Computed values

Sn$_3$Ca (space group R-3m), (10-17) facet | PET-MAD, on structures that it relaxed and DFT didn't (remark: on (10−17), next to Sn) | dissociative adsorption barrier of gas-phase NH$_3$ (MLIP, on MLIP-relaxed structures) 0.49 eV | activation energy for NH$_3$* dissociation (ML potential energies and geometries) 1.40 eV | E$_{TS}$ for NH$_3$ dissociation (relaxed and evaluated with an ML potential) 0.49 eV | MLIP energy of adjacent coadsorbed NH$_3$ fragments (MLIP-relaxed structures) -0.01 eV